According to r²SCAN+rVV10, cubic ScAs(100) with a cubic MgCu₂(100) overlayer has a work of separation of 1.65 J/m², a minimum distance across the interface d_min of 2.30 Å and a junction contact potential of -0.0187 eV.
According to r²SCAN+rVV10 with HSE06 band edges, hexagonal NiSb(101̄0)/tetragonal CaWO₄(001) (remark: this method failed a lab check: a barrier's change between two metals on one substrate) has an n-SBH of 1.87 eV and a p-SBH of 3.71 eV.
According to r2SCAN, the amorphous AlYO₃–4H-SiC interface (remark: a learned potential made the glass) has a density of the insulating layer of 4.06 g cm⁻³ and an optical dielectric constant of the insulator of 3.22.
At the r²SCAN+rVV10 level, P-3m1 Ni2In3(10-10) on P63mc GaN(10-10) (remark: this method failed a lab check: work of separation) shows a work of separation of 1.83 J/m².
According to r2SCAN, Sc6In2O [Fm-3m] has an E_f of -1.04 eV per atom.
According to r²SCAN+rVV10, cubic BaF₂(111) with a cubic Xe(111) overlayer has a work of separation of 0.188 J/m², a minimum distance across the interface d_min of 3.74 Å and an interface dipole Δ of -0.140 eV.
According to r²SCAN+rVV10, P63mc InN(0001)A on P21/m V2O5(001) has a work of separation of 1.49 J/m² and a minimum distance across the interface d_min of 1.39 Å.
According to r²SCAN+rVV10, cubic SrS(100) with a tetragonal Mo₂N(001) overlayer, fit 2 has a minimum distance across the interface d_min of 2.64 Å and an interface dipole Δ of 1.60 eV.
According to HSE06+SOC, Al0.8125Ga0.1875N/Al0.25Ga0.75N on AlN(0001) (remark: this method failed a lab check: barrier for holes) has a valence-band edge of Al₀.₈₁₂₅Ga₀.₁₈₇₅N above that of Al₀.₂₅Ga₀.₇₅N of -0.557 eV.
At the r²SCAN+rVV10 level, P6/mmm VB2(10-12) on Fm-3m Li3Sb(110), fit 2 (remark: this method failed a lab check: work of separation) shows a work of separation of 1.72 J/m².
According to r²SCAN+rVV10 with HSE06 band edges, Fm-3m K2Te(110) on Fd-3m MgAl2O4(110) has a valence-band edge of K₂Te above that of MgAl₂O₄ of 1.98 eV and a conduction-band edge of K₂Te above that of MgAl₂O₄ of -2.51 eV.
At the r2SCAN level, Rb₃LuNb₂O₈ [P3̄m1, No. 164] shows a crystallographic density Dx of 4.82 g cm⁻³, a formation energy with respect to competing phases of -3 meV/atom and an atomization energy per atom of 5.84 eV per atom.